{"formula": "LiReN2 (lithium rhenium nitride)", "sg": "P6_3/mmc, hexagonal", "case": "temperature: 300", "xc": "Boltzmann equation in r²SCAN", "Tr(κL)/3 at room temperature from DFT (r2SCAN) and the Boltzmann transport equation [W/m·K]": 54.96, "r2SCAN BTE coherent share of κ_lat at room temperature [%]": 0.0}
{"formula": "NaCaSbF6", "sg": "P3, trigonal", "xc": "G0W0 with spin-orbit coupling", "theoretical electronic band gap [eV]": 7.59}
{"formula": "TiRhAs (titanium rhodium arsenide)", "sg": "Pnma, orthorhombic", "xc": "DFT-r2SCAN", "spectrally averaged (400–700 nm) volume-normalised absorption of a small nanosphere in water [μm² per μm³]": 12.5}
{"formula": "intermetallic SrCa3Pt", "sg": "Pm-3m, cubic", "xc": "DFT-r2SCAN", "total magnetic moment per atom [μB per atom]": 0.00}
{"formula": "In4Se3S", "sg": "R3m, rhombohedral", "xc": "r²SCAN+rVV10", "theoretical Kane energy EP of the lowest direct interband transition [eV]": 2.98}
{"formula": "Sr3SiO", "sg": "Pnma, orthorhombic", "case": "temperature: 300", "xc": "Boltzmann equation in PET-MAD, on a structure that the potential relaxed and DFT didn't", "relative coherence contribution to the lattice thermal conductivity at room temperature (BTE, machine-learned potential) [%]": 12, "τ_4ph⁻¹/τ_tot⁻¹ for heat-carrying phonons at room temperature (machine-learned potential, Boltzmann equation) [%]": 11, "phonon mean-free-path at a normalised accumulated thermal conductivity of 0.5 at room temperature (Peierls–Boltzmann equation, ML interatomic potential) [nm]": 9.4}
{"formula": "Ba4PtHg3", "sg": "P4/mmm", "xc": "r²SCAN+rVV10", "volume [Å^3/atom]": 32.7}
{"formula": "Sb2SeI", "sg": "P-3m1, trigonal", "xc": "r²SCAN+rVV10", "volume [Å^3/atom]": 32.8}
{"formula": "BaNiO2 (barium nickel oxide)", "sg": "Cmcm, orthorhombic", "xc": "r²SCAN+rVV10", "static dielectric constant ε0": 23.4}
{"formula": "GeOsS", "sg": "Pmn2_1, orthorhombic", "xc": "PBEsol, harmonic", "minimum PBEsol ω_opt at Γ (< 0 if imaginary) [cm-1]": 112, "highest Γ-point phonon frequency without LO-TO splitting (PBEsol) [cm-1]": 455, "lowest cell-doubling zone-boundary phonon frequency from PBEsol (imaginary frequencies given as negative) [cm-1]": 77, "GGA-PBEsol frequency of the leading phonon instability (negative, 0 if absent) [cm-1]": 0, "ω_max (PBEsol phonons) [cm-1]": 461, "centroid of the PBEsol phonon density of states [cm-1]": 241}
{"formula": "K2TiH6 (potassium titanium hydride)", "sg": "P-62m, hexagonal", "xc": "DFT-HSE06", "theoretical electronic band gap [eV]": 4.09}
{"formula": "LiMg2Tl5", "sg": "R-3m", "xc": "DFT-r2SCAN", "crystal density [g/cm³]": 8.73, "atomisation energy per atom [eV per atom]": 1.97, "total DOS at the Fermi energy [per eV per atom]": 0.42}